- low quartz (SiO2), C on the Si site, charge +1, C1 symmetry, local vibrational mode: the 2nd highest of 2: r2SCAN meta-GGA fraction of the mode's kinetic energy localized on the defect's C atom 0.66, fractional contribution to the kinetic energy of the mode from one oxygen atom located 1.29 Å from the defect carbon 0.14, fractional contribution to the kinetic energy of the mode from one oxygen atom located 1.28 Å from the defect carbon 0.12, fractional contribution to the kinetic energy of the mode from one oxygen atom located 1.27 Å from the defect carbon 0.04, vibration angle of the defect's C atom with respect to the c-axis 66 °
- beta-Si3N4, C interstitial, charge +4, Cs symmetry, local vibrational mode: the 2nd highest of 2: r2SCAN meta-GGA fraction of the mode's kinetic energy localized on the defect's C atom 0.69, fractional contribution to the mode's kinetic energy from the larger contributor of 2 nitrogen atoms 1.38 Å from the defect's carbon 0.12, mode kinetic energy fraction on N at 1.38 Å from the defect C atom (lower value of 2 such neighbors) 0.12, fractional contribution to the kinetic energy of the mode from one nitrogen atom located 1.33 Å from the defect carbon 0.02, vibration angle of the defect's C atom with respect to the c-axis 0 °